Calculations on a Zn atom (bonded to 4 O; 3.91 Å from the defect) at interstitial H (charge -1; as a hydroxyl; nearest metals Zn at 2.4 Å, Zn at 2.5 Å, Zn at 2.6 Å, Zn at 2.6 Å and Ga at 3.2 Å) in amorphous Ga-Zn oxide (Ga:Zn = 1:2) with r2SCAN (remark: not checked against measurements; a learned potential made the glass; metals trap two of the electrons, and in HSE06 such forms are almost never as stable as charge +1; includes a lasting rearrangement of the glass; without the cell's charged background, about 0.2 eV higher per unit of positive charge; with the core hole its sign may differ) yield an initial-state Zn 1s core-level binding energy shift relative to the Zn average in the defect-free film of 0.12 eV and an initial-state contribution to the Zn 1s binding energy shift, referenced to the same atom with no defect present of -0.02 eV.